## In2Al2P3Sb in Pm, Ge substituting for P (site 2 of 3), 1 in 12
PET-OMat-S (machine-learned potential) results
substitution energy: 1.4 eV

## A15 Nb3Au, Cu substitutional on Au (Cu_{Au}), on 1 of 8 sublattice sites
r²SCAN results
remark: doubtful: it includes the strain energy of another functional's geometry
substitution energy: 0.7 eV